Calculated properties

Formula, System, Method, Remark, Result
the reaction Ir(Me-amd)* → Ir(CH3NC(CH3)NCH2)* + H* on Al/Ir-terminated IrAl(110), "Me-amd: N,N'-dimethylacetamidinate", optB88-vdW//rev-vdW-DF2, the same calculation in rev-vdW-DF2 missed its lab check, activation barrier relative to the adsorbed reactant 0.50 eV
elementary step Hf(HBr)(NH)Br2* → Hf(NH)Br2* + HBr* on HfN(100) with mixed Hf/N termination, -, RPBE//rev-vdW-DF2, freeing the products takes more than this barrier; a reactant or product has no intact minimum; further bonds break past the saddle, activation barrier relative to the adsorbed reactant 0.02 eV
CF2O(ads) → CF2(ads) + O(ads) on the Ru(0001) surface, -, optB88-vdW//rev-vdW-DF2, the same calculation in rev-vdW-DF2 missed its lab check, activation barrier relative to the adsorbed reactant 0.72 eV; transition-state energy referenced to the vapour-phase reactant -0.19 eV
cyclo[CCCCHCH(O)CH]* + * → cyclo[CCCCCH(O)CH]* + H* over Mo(110), -, rev-vdW-DF2, this method missed its lab check, activation barrier relative to the adsorbed reactant 0.77 eV